Computed values

| compound | space group | experiment | theory | remark | result |
|---|---|---|---|---|---|
| zinc-blende ZnTe (110) with an α2-Ti<sub>3</sub>Al (10-10) overlayer | - | - | r²SCAN+rVV10 | this method failed a lab check: work of separation | W<sub>sep</sub> 1.70 J m-2 |
| Td-WTe<sub>2</sub>/ML ZrS<sub>2</sub> | - | - | r²SCAN+rVV10 with HSE06 band edges | this method failed a lab check: a barrier's change between two contacts, against spectra | barrier height Φ<sub>Bn</sub> 0.263 eV; barrier height Φ<sub>Bp</sub> 1.72 eV |
| Cmcm YGe(111) on R-3m Ba3As2O8(01-15) | - | - | r²SCAN+rVV10 | - | minimum interfacial distance 2.27 angstrom; potential step due to the interface dipole 1.16 eV |
| Fm-3m Ir(100) on Fd-3m La2Sn2O7(100) | - | - | r²SCAN+rVV10 | - | minimum interfacial distance 1.97 angstrom |
| trigonal CaMg<sub>2</sub>Sb<sub>2</sub> (0001) on a cubic InP (110) substrate | - | - | r²SCAN+rVV10 with HSE06 band edges | - | VBO (CaMg<sub>2</sub>Sb<sub>2</sub> − InP) 0.606 eV; CBO (CaMg<sub>2</sub>Sb<sub>2</sub> − InP) 0.399 eV |
| fcc Cu (100) with a CsCl-type NdZn (110) overlayer, lattice match 4 | - | - | r²SCAN+rVV10 | - | W<sub>sep</sub> 2.62 J m-2; minimum interfacial distance 2.47 angstrom; contact potential difference -1.12 eV |
| trigonal Mg<sub>4</sub>Ta<sub>2</sub>O<sub>9</sub> (0001) with a tetragonal CrO<sub>2</sub> (101) overlayer | - | - | r²SCAN+rVV10 | - | minimum interfacial distance 2.00 angstrom; potential step due to the interface dipole 0.404 eV |
| Al0.125Ga0.875N/Al0.3125Ga0.6875N on AlN(0001) | - | - | HSE06 + SOC | this method failed a lab check: barrier for holes | VBO (Al<sub>0.125</sub>Ga<sub>0.875</sub>N − Al<sub>0.3125</sub>Ga<sub>0.6875</sub>N) 0.151 eV |
| P63/mmc Ta2GaC(0001) on Pnma Pt2Ge3(100) | - | - | r²SCAN+rVV10 | - | W<sub>sep</sub> 4.22 J m-2; minimum interfacial distance 2.63 angstrom; contact potential difference 0.531 eV |
| Sc2Ge2O7 | P21/c | - | r2SCAN | - | ΔE<sub>f</sub> -2.74 eV/atom |
| fcc Au (111)/ferroelectric orthorhombic HfO<sub>2</sub> (100) interface, lattice match 4 | - | Au on HfO2: Schottky barrier for electrons = 3.7 eV (film, internal photoemission) | r²SCAN+rVV10 with HSE06 band edges | this method failed a lab check: a barrier's change between two metals on one substrate | barrier height Φ<sub>Bn</sub> 2.06 eV; barrier height Φ<sub>Bp</sub> 3.98 eV |
| Y3Si5 on InP(110) | - | - | r²SCAN with HSE06 band edges | this method failed a lab check: a barrier's change between two contacts on one III–V crystal; this method failed a lab check: a barrier's change between two nitrides or other such compounds on Si or Ge | barrier height Φ<sub>Bn</sub> -0.0743 eV; barrier height Φ<sub>Bp</sub> 1.41 eV |
| cubic GaAs (110) with a cubic Ir (110) overlayer | - | - | r²SCAN+rVV10 | - | minimum interfacial distance 2.32 angstrom; potential step due to the interface dipole 0.436 eV |
| tetragonal HfO<sub>2</sub> (001) with a tetragonal SnO (001) overlayer, lattice match 2 | - | - | r²SCAN+rVV10 | - | W<sub>sep</sub> 0.240 J m-2; minimum interfacial distance 3.03 angstrom; potential step due to the interface dipole -0.133 eV |
| orthorhombic Rb<sub>2</sub>PtS<sub>2</sub> (011) on a trigonal MgCl<sub>2</sub> (0001) substrate | - | - | r²SCAN+rVV10 with HSE06 band edges | - | VBO (Rb<sub>2</sub>PtS<sub>2</sub> − MgCl<sub>2</sub>) 5.59 eV; CBO (Rb<sub>2</sub>PtS<sub>2</sub> − MgCl<sub>2</sub>) 0.997 eV |
| cubic CsPbF<sub>3</sub> (110) on a cubic GaAs (110) substrate | - | - | r²SCAN+rVV10 with HSE06 band edges | - | VBO (CsPbF<sub>3</sub> − GaAs) -1.53 eV; CBO (CsPbF<sub>3</sub> − GaAs) -0.0768 eV |
| cubic KCl (100) with a cubic TaN (100) overlayer | - | - | r²SCAN+rVV10 | - | minimum interfacial distance 2.95 angstrom; potential step due to the interface dipole 1.72 eV |
| monoclinic TaON (100) with a cubic SrTe (100) overlayer | - | - | r²SCAN+rVV10 | - | W<sub>sep</sub> 0.551 J m-2; minimum interfacial distance 2.46 angstrom; potential step due to the interface dipole -0.829 eV |
| Zr3Al on amorphous Al2O3 | - | - | r2SCAN | a learned potential made the glass | work function of the separated electrode 3.39 eV; unrelaxed W<sub>sep</sub> 2.85 J m-2 |
| cubic CsBr (110) with a fcc Ag (110) overlayer | - | - | r²SCAN+rVV10 | - | minimum interfacial distance 2.94 angstrom; potential step due to the interface dipole 1.35 eV |
| Ge/Si<sub>0.25</sub>Ge<sub>0.6875</sub>Sn<sub>0.0625</sub> heterojunction, coherently strained to (110)-oriented Si | - | - | HSE06 + SOC | - | CBO (Si<sub>0.25</sub>Ge<sub>0.6875</sub>Sn<sub>0.0625</sub> − Ge) -0.165 eV; computed energy gap of Ge 0.173 eV |
| tetragonal ZrO<sub>2</sub> (100) on a tetragonal BiOF (001) substrate, lattice match 2 | - | - | r²SCAN+rVV10 with HSE06 band edges | - | VBO (ZrO<sub>2</sub> − BiOF) 0.891 eV; CBO (ZrO<sub>2</sub> − BiOF) 2.38 eV |
| Pnnm InS(100) on R-3c LaAlO3(10-14) | - | - | r²SCAN+rVV10 with HSE06 band edges | - | VBO (InS − LaAlO<sub>3</sub>) 1.46 eV; CBO (InS − LaAlO<sub>3</sub>) -1.90 eV |
| PbSnO3/SrSnO3 on SrSnO3(001) | - | - | a dielectric-dependent hybrid + SOC | - | VBO (PbSnO<sub>3</sub> − SrSnO<sub>3</sub>) 1.23 eV; computed energy gap of PbSnO<sub>3</sub> 3.01 eV; computed energy gap of SrSnO<sub>3</sub> 4.28 eV |
| rock-salt TmN (100) with a trigonal CaMg<sub>2</sub>Sb<sub>2</sub> (0001) overlayer | - | - | r²SCAN+rVV10 | - | W<sub>sep</sub> 0.891 J m-2; minimum interfacial distance 2.16 angstrom; potential step due to the interface dipole 0.751 eV |
| AlGaAs (18.75% Al)/GaPSb (50% Sb) heterojunction, coherently strained to (001)-oriented Al<sub>0.1875</sub>Ga<sub>0.8125</sub>As | - | - | HSE06 + SOC | - | CBO (GaP<sub>0.5</sub>Sb<sub>0.5</sub> − Al<sub>0.1875</sub>Ga<sub>0.8125</sub>As) 0.226 eV; VBO (Al<sub>0.1875</sub>Ga<sub>0.8125</sub>As − GaP<sub>0.5</sub>Sb<sub>0.5</sub>) -0.500 eV; computed energy gap of Al<sub>0.1875</sub>Ga<sub>0.8125</sub>As 1.53 eV; computed energy gap of GaP<sub>0.5</sub>Sb<sub>0.5</sub> 1.26 eV |
| R-3c RhF3(10-14) on I4/mmm CaO2(001) | - | - | r²SCAN+rVV10 with HSE06 band edges | - | VBO (RhF<sub>3</sub> − CaO<sub>2</sub>) 0.372 eV; CBO (RhF<sub>3</sub> − CaO<sub>2</sub>) -1.54 eV |
| Ir (111)/ML MoTe<sub>2</sub> | - | - | r²SCAN+rVV10 with HSE06 band edges | this method failed a lab check: a barrier's change between two contacts, against spectra | barrier height Φ<sub>Bn</sub> 0.789 eV; barrier height Φ<sub>Bp</sub> 0.587 eV |
| AlP/In0.25Al0.75P on In0.25Al0.75P(110) | - | - | HSE06 + SOC | - | CBO (In<sub>0.25</sub>Al<sub>0.75</sub>P − AlP) 0.160 eV; VBO (AlP − In<sub>0.25</sub>Al<sub>0.75</sub>P) -0.0917 eV; computed energy gap of AlP 2.14 eV; computed energy gap of In<sub>0.25</sub>Al<sub>0.75</sub>P 2.21 eV |
| orthorhombic SrGd<sub>2</sub>O<sub>4</sub> (001) on an orthorhombic ScAlN<sub>2</sub> (010) [wurtzite (10-10)] substrate | - | - | r²SCAN+rVV10 with HSE06 band edges | 4f levels left out | VBO (SrGd<sub>2</sub>O<sub>4</sub> − ScAlN<sub>2</sub>) -2.09 eV; CBO (SrGd<sub>2</sub>O<sub>4</sub> − ScAlN<sub>2</sub>) -1.21 eV |
| cubic AlP (110) on a cubic BP (110) substrate | - | - | r²SCAN+rVV10 with HSE06 band edges | - | VBO (AlP − BP) -1.15 eV; CBO (AlP − BP) -0.832 eV |
| trigonal CaMg<sub>2</sub>As<sub>2</sub> (10-11) with a trigonal Ag<sub>2</sub>F (10-10) overlayer | - | - | r²SCAN+rVV10 | this method failed a lab check: work of separation | W<sub>sep</sub> 1.74 J m-2 |